When RhNiP (space group P4/nmm) is calculated with DFT-LDA, the electronic DOS in a window of about ±0.2 eV centered on the Fermi energy is 0.131 states/eV per atom, the modulus of rigidity (Hill average) is 100.5 GPa, the Young's modulus (Voigt–Reuss–Hill average) is 268.6 GPa, the C11 is 353.1 GPa, the C12 is 220.0 GPa and the C13 is 211.4 GPa.

We ran r2SCAN meta-GGA on ordered Zn₀.₅Cd₀.₅P₄ (space group P1̄) (at the lattice parameters of ZnCdAs₈) and found that its calculated bandgap energy is 0.8 eV.

We ran r2SCAN meta-GGA on Ni₄Sn₃Sb (space group C2/m) and found that its crystal density is 8.702 g cm⁻³, its average nearest-neighbor distance ⟨d_NN⟩ is 2.555 Å, its lattice parameter a is 10.09 Å, its unit cell dimension b is 7.883 Å, its c is 8.498 Å and its β (conventional cell) is 126.4 degrees.

When Ni₃S (space group C2/m) (pressurized to 10 GPa) is calculated with r2SCAN meta-GGA, the maximum first-shell Ni–neighbour separation r_max is 2.554 Å and the volume change is -5.352 %.

When H₈NC₃Cl (space group P2₁/c) is calculated with DFT-LDA, the hole effective mass (harmonic mean over directions) is 3.031 m_0.

When Ti2CSi (space group P63/mmc) is calculated with PET-OMat-S (machine-learned potential), the cell volume per atom is 13 Å3/atom.

We ran r²SCAN+D3(BJ)-ATM on C2H4P4 (space group Cc) (at 3 GPa) and found that its cell volume per atom is 13 Å3/atom.

When PdHF6 (space group C2/m) is calculated with r²SCAN+D3(BJ), the c is 5.129 Å, the crystal density is 3.992 g cm⁻³, the average nearest-neighbor distance ⟨d_NN⟩ is 1.596 Å, the β (conventional cell) is 117.6 degrees, the min. Pd–1NN distance is 1.866 Å and the maximum first-shell Pd–neighbour separation r_max is 1.938 Å.

When Cd2HgZnTe4 (space group Cm) (+3% shear strain between [001] and [010]) is calculated with r2SCAN meta-GGA, the hole effective mass (harmonic mean over directions) is 0.161 m_0, the strain energy is 1.699 meV per atom and the τ_shear is 0.540 GPa.

When In4AlP3Sb2 (space group Imm2) (at 4 GPa) is calculated with DFT (PBEsol), the cell volume per atom is 26 Å3/atom.

When AgAuNiSn (space group P3m1) (at 10 GPa) is calculated with DFT-LDA, the cell volume per atom is 16 Å3/atom.

We ran DFT (PBEsol) on Ba2HfMoO6 (space group Fm-3m) and found that its polycrystalline Poisson's ratio ν (Hill average) is 0.271, its isotropic aggregate V_P is 6.338 km/s, its transverse elastic wave velocity in the polycrystal is 3.554 km/s and its Debye temperature from elastic constants is 494.0 K.

When Au₂CdSiS₃Te (space group Cm) is calculated with HSE06 hybrid DFT, the calculated E_g^dir is 1.371 eV.

We ran SOGGA on K₂PdH₆ (space group Fm3̄m) (remark: without LO-TO splitting) and found that its top zone-centre optical mode is 1958 1/cm.

We ran r2SCAN meta-GGA on CaLaFe₄Ge₄ (space group P4/mmm) and found that its electronic DOS in a window of about ±0.2 eV centered on the Fermi energy is 0.699 states/eV per atom, its degree of spin polarisation around E_F is -29.57 % and its largest local spin magnetic moment μ_spin is 2.433 μB.

When ordered InP₀.₂₅Sb₀.₇₅ (space group R3m) (ε_[0001] = -0.75%, uniaxial) is calculated with DFT (PBEsol), the electronic DOS in a window of about ±0.2 eV centered on the Fermi energy is 0.053 states/eV per atom, the strain energy is 0.432 meV per atom and the uniaxial stress (+ tensile, − compressive) is -0.565 GPa.

When CsK₂InBr₄ (space group I4/mmm) (pressurized to 1 GPa) is calculated with DFT (PBEsol), the hole effective mass (harmonic mean over directions) is 0.387 m_0.

When Cs₂AgAuSe₂ (space group P6̄m2) is calculated with PET-MAD-S 1.6 (machine-learned potential), the frequency of the lowest Γ-point optical mode (negative values denote imaginary frequencies) is 34.72 1/cm.

We ran BEEF-vdW on VFeNi₂ (space group P4/mmm) (ε_biax = -0.5% in the (001) plane) (remark: doubtful) and found that its electronic DOS in a window of about ±0.2 eV centered on the Fermi energy is 0.827 states/eV per atom, its mean Fermi velocity ⟨v_F⟩ is 1.954 10⁵ m/s, its degree of spin polarisation around E_F is -91.63 %, its largest local spin magnetic moment μ_spin is 1.866 μB, its strain energy is 0.460 meV per atom and its average in-plane stress (tensile positive) is -1.303 GPa.

We ran SCAN on PbHgZn₂Se₄ (space group P3m1) (remark: doubtful: the cell isn't fully relaxed) and found that its conduction-band effective mass is 0.59 m_0.

We ran r2SCAN meta-GGA on Zr₄Pt₄SnGeSi₂ (space group Pm) (ε_[001] = -1.2%, uniaxial) and found that its hole effective mass (harmonic mean over directions) is 0.427 m_0, its strain energy is 1.697 meV per atom and its uniaxial stress (+ tensile, − compressive) is -2.293 GPa.

We ran r2SCAN meta-GGA on Ba₄CuAgAu₂O₈ (space group I4/mmm) (pressurized to 10 GPa) and found that its volume change is -9.828 %.

We ran r2SCAN meta-GGA on Ti₃Co₂NiSi₃ (space group Cm) (ε_biax = -0.75% in the (001) plane) and found that its lattice parameter a is 13.05 Å, its unit cell dimension b is 3.783 Å, its c is 5.721 Å, its crystal density is 5.237 g cm⁻³, its average nearest-neighbor distance ⟨d_NN⟩ is 2.350 Å and its min. Co–1NN distance is 2.310 Å.

We ran DFT (PBEsol) on Ag₂VPO₆ (space group C2/m) (ε_biax = +1% in the (100) plane) and found that its hole effective mass (harmonic mean over directions) is 2.638 m_0, its strain energy is 1.249 meV per atom and its average in-plane stress (tensile positive) is 1.918 GPa.